Computed values

| formula | space group | system | theory | remark | result |
|---|---|---|---|---|---|
| MnBi3O6 | P31c | - | DFT-r2SCAN | - | highest spin moment of any atom 3.810 Bohr magnetons |
| MnCa2Ge2O8 | P4bm | - | DFT-r2SCAN | - | highest spin moment of any atom 2.630 Bohr magnetons |
| VRbF5 | Pmc21 | - | PBE+U | - | highest spin moment of any atom 0.990 Bohr magnetons |
| FeCuC2O6 | R-3 | under biaxial strain of -2.25% in the (0001) plane, other dimensions fixed | B3LYP | - | highest spin moment of any atom 3.916 Bohr magnetons |
| AlFeLa2O6 | R-3 | biaxial ε∥ = +0.75%, (0001) plane | DFT-PBE | not the ground state | highest spin moment of any atom 3.790 Bohr magnetons; energy difference ΔE with respect to the unstrained lattice 1.438 meV per atom; mean in-plane normal stress in the tension-positive convention 2.620 GPa |
| MnCdS2 | Cm | +1.2% [100] uniaxial strain | DFT (LDA) | - | highest spin moment of any atom 4.416 Bohr magnetons; energy difference ΔE with respect to the unstrained lattice 0.497 meV per atom; σ (uniaxial, tension positive) 0.629 GPa |
| HfNb2TiO8 | Cmm2 | - | DFT-PBEsol | - | highest spin moment of any atom 0.487 Bohr magnetons |
| Sn2FeMn5 | Amm2 | under an applied pressure of 15 GPa | rVV10 | - | highest spin moment of any atom 1.549 Bohr magnetons |